Task: estimate the DD-PBE0 on HSE06 geometries result for Si on Zr's site next to Ti on Zr's site in monoclinic ZrO2 [P21/c] (charge +1, spin 1/2, about C1 symmetry, nucleus: Zr with 7 O at 2.04 to 2.28 Å, 2.18 Å from the atom with the most spin) (remark: a lower, rearranged state exists; the isotropic part is numerically unsure by about 3 MHz; the isotropic part lacks core polarization).
Answer: isotropic component of the ⁹¹Zr hyperfine tensor 5.42 MHz

Task: estimate the HSE06 result for Cr replacing Sn in rutile tin dioxide [P4_2/mnm, #136] (charge +2, spin 1, about C2v symmetry, nucleus: O with 1 Cr at 1.88 Å and 2 Sn at 2.13 to 2.16 Å, 1.88 Å from the atom with the most spin, mean of 4 alike).
Answer: smallest-magnitude principal value of the ¹⁷O hyperfine tensor 2.50 MHz, ¹⁷O HFC principal value Aii (second largest in magnitude) -2.65 MHz, ¹⁷O principal hyperfine coupling constant (largest in magnitude) 5.64 MHz and core-polarisation term of the isotropic ¹⁷O HFCC -2.01 MHz

Task: estimate the PBEsol on HSE06 geometries result for Ir replacing Al in aluminum nitride (charge -1, spin 3/2, about C3v symmetry, nucleus: N with 4 Al at 1.89 to 1.90 Å, 3.23 Å from the atom with the most spin).
Answer: isotropic hyperfine parameter A_iso of ¹⁴N 2.36 MHz, axial part b of the ¹⁴N hyperfine interaction (A∥ = a_iso + 2b) 0.39 MHz, ¹⁴N NQCC -0.05 MHz and net unpaired spin inside the atomic Voronoi polyhedron 0.026 electrons

Task: estimate the LAK on r2SCAN geometries result for a Zn atom (neighbours O at 1.91, 1.98, 1.99 and 2.32 Å; nearest metal Ga at 2.91 Å; 4.74 Å from the defect) at an O vacancy with one H 2.4 Å away (charge 0; as H on metal; the missing O was bonded to 2 In, 1 Ga and 1 Zn; the metals nearest to the vacant site are In at 2.0 Å, In at 2.0 Å, In at 2.6 Å, In at 3.3 Å and Ga at 3.5 Å) in amorphous In-Ga-Zn oxide (In:Ga:Zn = 5:1:3) (remark: not checked against measurements; a learned potential made the glass; the structure isn't a minimum in HSE06; it may ionize in a larger cell; the isotropic part lacks core polarization; this form is never the stable one in HSE06).
Answer: isotropic HFCC of ⁶⁷Zn 38.1 MHz, smallest-magnitude ⁶⁷Zn A-tensor principal component 37.5 MHz, ⁶⁷Zn hyperfine tensor eigenvalue of second-largest magnitude 37.5 MHz and principal value of A(⁶⁷Zn) with the largest magnitude 39.3 MHz